{"compound": "unpassivated Si(100) reconstructed into asymmetric dimers with p(2×2) periodicity", "system": "band of the Si-Cl stretch of Cl bonded to Si (mixed with the motion of the slab's own bonds; one mode per cell) at the reacting site after the step MoO2Cl2 → MoO2Cl* + Cl*, slab model with a cell area of 1.2 nm²", "method": "rev-vdW-DF2", "remark": "not checked against measurements; the product may have lower forms", "integrated IR absorption intensity per cell, polarised along the surface normal [km/mol]": 11}